Computed values

Crystal; Space group; System; Functional; Result
intermetallic HfTiMnRh; P4mm; -; DFT (PBEsol); volume per atom 14.7 Å3/atom
PtAuAl2; Fm-3m; -; EAM (force field); lowest optical phonon frequency at Γ (imaginary shown as negative) 77.40 1/cm
Mo₂Si₃C₅; R3m; -; DFT (PBEsol); lowest optical phonon frequency at Γ (imaginary shown as negative) 71.22 1/cm
intermetallic Y₂ZnAl; Fm-3m; -; DFT (r2SCAN); "density of states N(E) averaged over approximately EF ± 0.2 eV 0.555 states/eV per atom; average electron speed at the Fermi level 4.145 10⁵ m/s; ħω_p (directional average) 3.512 eV; (ρλ)_avg over directions 19.02 10⁻¹⁶ Ω m²"
Ba2ZnH6; P-3m1; -; SevenNet-0 (machine-learned potential); volume per atom 14.0 Å3/atom
In5NP3As; Imm2; -2% uniaxial strain along [100]; DFT (PBEsol); volume per atom 23.4 Å3/atom
In2ScAl2N5; R3m; -; DFT (PBEsol); Debye temperature from elastic wave velocities 494.5 K
intermetallic PdAuIn₂; P4/mmm; at 10 GPa; vdW-DF3-opt2; "density of states N(E) averaged over approximately EF ± 0.2 eV 0.247 states/eV per atom; average electron speed at the Fermi level 11.10 10⁵ m/s"
BaSrMo2O8; Pm; +1.6% biaxial strain in the (100) plane; DFT (PBEsol); volume per atom 16.2 Å3/atom
lead tin sulfide (Pb₂SnS₃); P2₁/m; -; DFT (PBEsol); "a-axis length 7.171 Å; lattice parameter b 4.137 Å; cell parameter along the c axis 10.12 Å; mass density 6.960 g/cm^3; average distance from each atom to its closest neighbor 2.899 Å; lattice angle β of the conventional cell 90.05 deg"
intermetallic Gd₃Ag₂Al; P4/mmm; -; hybrid DFT (HSE06); net magnetic moment μ 3.71 μB per atom
chalcopyrite zinc germanium nitride; -; -; PET-MAD-S 1.6 (machine-learned potential); incompressibility 179 GPa